DFT results

Crystal; Space group; Theory; Surface energy [J/m2]
Ce2InO2(001) surface; I4/mmm; DFT-r2SCAN; 0.89